When KCd2InSe4 in I-42m (+2% biaxial strain in the (001) plane) is calculated with r2SCAN, the volume is 30.3 Å³ per atom.

We ran LDA on monoclinic AlAsGa3Sb3 in #8 and found that its volume is 26.4 Å³ per atom.

When NiBiIn4 in P4/mmm is calculated with HSE06, the volume is 25.4 Å³ per atom.

When cubic Ru2Si in #225 (at 12 GPa) is calculated with PBEsol, the volume is 13.7 Å³ per atom.

We ran PET-OMat-S (machine-learned potential) on orthorhombic AgAuSn8 in #21 and found that its volume is 26.5 Å³ per atom.

We ran SCAN+rVV10 on CdInAsTe in R3m and found that its volume is 31.1 Å³ per atom.

When monoclinic Pb6S2Se3Te in #10 is calculated with r2SCAN+rVV10, the volume is 28.8 Å³ per atom.

When IrAsTe in Pmn21 (+2% biaxial strain in the (100) plane) is calculated with PBEsol, the volume is 20.8 Å³ per atom.

We ran HISS+SOC on trigonal C3Ge4Pb in #156 and found that its volume is 15.7 Å³ per atom.

When orthorhombic CuO8PtRu2 in #71 ((100) plane strained biaxially by -1.5%) is calculated with PBEsol, the volume is 10.2 Å³ per atom.

We ran r2SCAN on tetragonal Ru4Sc3W in #123 and found that its volume is 15.9 Å³ per atom.

When tetragonal ScY2Zn in #99 is calculated with PBEsol, the volume is 24.6 Å³ per atom.